Calculated properties

Crystal; System; Theory; Remark; Result
Mg and Si co-doped wurtzite Al0.67Sc0.33N (4.17% and 4.17% of cation sites, respectively); relaxed lattice parameters and positions (zero stress), one Al28Sc16Si2Mg2N48 SQS, no configurational averaging; r2SCAN+rVV10; -; "mean Born effective charge of magnesium at right angles to the c axis 1.85 e; mean c-axis Born effective charge of Mg 1.93 e; mean Born effective charge of nitrogen at right angles to the c axis -2.75 e; mean c-axis Born effective charge of N -2.92 e"
amorphous SiO2 with 4.1 OH per nm²; "reaction O-[C5H13O2Si]* + HfI4 → O-HfI3* + [C5H13O2Si]I at a full inhibitor layer of trimethoxy(propyl)silane (bound by Si(nPr)(OMe)3 + H* → SiC5H13O2* + CH4O; 2.8 per nm²), 1.45 nm² cell"; optB88-vdW//r2SCAN+rVV10; "not checked against measurements; one patch of a glass that a learned potential made; the separated products may be too high; the slab has a lower form"; reaction energy including product desorption, relative to the separated reactants 0.16 eV
Ni substituting for Si at the coincidence interface of Si-terminated NiSi2(111) with Ti-terminated TiN(111); one antisite atom per 0.88 nm², matched at 7:12 surface cells, rotated by 10.9°, TiN strained by -2.8% and -2.8%; r²SCAN; "not checked against measurements; an idealized interface, with no sites tried inside the TiN"; solute binding energy at the most stable site relative to a substitutional site in bulk NiSi2, negative if bound 0.35 eV
Ir(CH2CHCH)_ads on iridium (111); -; rev-vdW-DF2; this method missed its lab check; formation energy (reference species: Ir(s), CH4(g), H2(g)) 3.65 eV